First-principles data

cubic La2CdS4 (Fd-3m) by PBEsol => E_f -1.63 eV per atom